First-principles data

crystal; space group; case; theory; remark; result
2H-MoTe2; P63/mmc; F on Te's site; r²SCAN+rVV10 with HSE06 band edges; this method missed its lab check; "most positive thermodynamically stable charge state 1 e; lowest stable charge state 0.00 e"
TaN; P-62m; He migration by the interstitial mechanism; DFT (r2SCAN); not checked against measurements; "migration barrier for 3D diffusion without ZPE correction 2.69 eV; ZPE-corrected migration barrier for 3D diffusion 2.74 eV"
interstitial B at the (110) twin boundary in MnP-type NiSi; -; most stable site, one solute atom per 0.68 nm²; DFT (r2SCAN); -; "q_Bader of the B solute -1.62 e; Voronoi volume of the B solute 9.9 Å^3"
gallium zinc oxide (amorphous, 1 Ga per 2 Zn); -; "Zn atom (bonded to 4 O; 3.44 Å from the defect) at an O vacancy with one H 2.6 Å away (charge -1; as H on metal; the missing O was bonded to 4 Zn; the metals nearest to the vacant site are Zn at 1.5 Å, Zn at 1.6 Å, Zn at 1.8 Å, Zn at 2.1 Å and Zn at 3.5 Å)"; HSE06 on r²SCAN geometries; "such values missed their lab check; a learned potential made the glass; metals trap two of the electrons, and in HSE06 such forms are almost never as stable as charge +1"; electric quadrupole interaction constant C_Q(⁶⁷Zn) -24.8 MHz
reactant complex (RC) for the ligand-exchange reaction HfF4 + In(CH3)3 → Hf(CH3)F3 + In(CH3)2F in the gas phase; -; multiplicity = 1; r²SCAN-D4//ωB97X-D3(BJ); not checked against measurements; relative enthalpy at 298 K (vs. separated reactants) -42.6 kJ mol⁻¹
gallium zinc oxide (amorphous, 1 Ga per 5 Zn); -; "Ga atom (bonded to 4 O; 3.32 Å from the defect) at an O vacancy holding two H (charge +2; as one H on metal and a hydroxyl; the missing O was bonded to 2 Ga and 1 Zn; nearest metals Ga at 1.7 Å, Zn at 2.0 Å, Ga at 2.9 Å, Zn at 3.0 Å and Ga at 3.3 Å)"; LAK on r²SCAN geometries; "such values missed their lab check; a learned potential made the glass"; ⁷¹Ga NMR quadrupolar coupling parameter C_Q -22.8 MHz
cation-anion co-doped m-HfO2 (P21/c), Y on 3.12% of cation sites, H on 1.56% of anion sites; -; relaxed lattice parameters and positions (zero stress), one Hf31YO63H SQS, no configurational averaging; r²SCAN+rVV10; -; "effective coordination of Y atoms 6.9; mean interatomic distance from Y to its bonded neighbors 2.236 Å; effective coordination of Hf atoms 6.7; mean interatomic distance from Hf to its bonded neighbors 2.125 Å; effective coordination of O atoms 3.4; mean interatomic distance from O to its bonded neighbors 2.129 Å"
surface reaction Zn(C2H5)2* → Zn(C2H5)* + C2H5* on Mo(110) precovered with 2.3 (Cp)/nm²; -; supercell area of 1.75 nm²; harmonic transition-state theory on optB88-vdW//rev-vdW-DF2; "the same calculation in rev-vdW-DF2 missed its lab check on clean surfaces' barriers; no saddle was found on the path; may be too fast, as any rise to the separated fragments isn't counted"; "decadic logarithm of the forward rate coefficient in s⁻¹ at 200 °C 12.6; decadic logarithm of the forward rate coefficient in s⁻¹ at 300 °C 12.9; decadic logarithm of the forward rate coefficient in s⁻¹ at 400 °C 13.0; log10 of the reactive uptake coefficient at 300 °C, excluding site blocking by the layer 0.0"
the reaction SiH2Cl2* → SiHCl2* + H* on Si-terminated tetragonal WSi2(112) precovered with 9.6 CO per nm²; -; 1.24 nm² cell; harmonic transition-state theory on RPBE//rev-vdW-DF2; "the surface itself rearranges; the layer rearranges into a lower form than its reference; the layer has a lower arrangement that the search missed; counts from the reactant's rearranged layer; the top may be too high, as its layer is in a higher form than the reactant's; the search may have missed a lower arrangement of the layer; may include a further rebuilding of the surface; the layer is metastable; only an estimate, as no saddle converged; the reactant is unbound in this method, so this means little"; "decadic logarithm of the forward rate coefficient in s⁻¹ at 200 °C -13.9; decadic logarithm of the forward rate coefficient in s⁻¹ at 300 °C -9.5; decadic logarithm of the forward rate coefficient in s⁻¹ at 400 °C -6.4"
oxidative addition PtCl2(CO)2(g) + GeH4(g) → PtH(GeH3)Cl2(CO)2(g); -; -; ωB97X-D3(BJ); -; net atomic charge of Pt in the product from Hirshfeld population analysis 0.34 e
an extra O atom in amorphous W2C; -; in one cell, at the most stable site, with nearby atoms W 2.02, W 2.05, W 2.09, W 2.16 Å away, without zero-point energy; RPBE on rescaled r²SCAN geometries; "not checked against measurements; a most stable site has a host atom moved to another place, and a lower one may have been missed; a learned potential made the glass"; incorporation energy per atom at the most stable site (triplet O2 gas reference) -2.33 eV
amorphous In2O3; -; "O atom (bonded to 4 In; 3.69 Å from the defect) at interstitial H (charge +1; as a hydroxyl; nearest metals In at 2.6 Å, In at 2.6 Å, In at 2.6 Å, In at 2.7 Å and In at 2.8 Å)"; LAK on r²SCAN geometries; "such values missed their lab check; a learned potential made the glass"; ¹⁷O NMR quadrupolar coupling parameter C_Q -0.78 MHz
AP-stacked CdI2-type ZnCl2-on-HfS2 bilayer in the AbC BaC registry; -; sites labeled bottom to top, uppercase for anions and lowercase for cations, strained to the same lattice parameter; r²SCAN+rVV10; not checked against measurements; "E_VBM(Γ) − E_vac (top side) -6.582 eV; share of the VBM partial charge density in layer 1 from the bottom 100 %; share of the VBM partial charge density in layer 2 from the bottom 0.00 %; E_CBM at M w.r.t. the vacuum above the top surface -5.114 eV; contribution of layer 1 from the bottom to the conduction band minimum 100 %; contribution of layer 2 from the bottom to the conduction band minimum 0.00 %"
zircon-type ZrSiO4; -; F interstitial (F_i); hybrid DFT (HSE06); -; dNN(F–Zr) at q = -1 2.18 Å
Ru; No. 194; vacancy-mediated migration of Os, occupying the Ru lattice site, associated with a missing Ru atom; RPBE on r²SCAN geometries; not checked against measurements; "activation energy for migration in three dimensions 2.49 eV; highest saddle-point energy for solute jumps, relative to the most stable solute–vacancy pair 2.49 eV; Eb(solute–vacancy), with Eb > 0 for attraction 0.02 eV"
the gas-phase dissociation PdF(acac)⁺ → Pd(acac) + F⁺; -; acac: acetylacetonato; ωB97M-V//ωB97X-D3(BJ); not checked against measurements; energy change on dissociation at 0 K 12.15 eV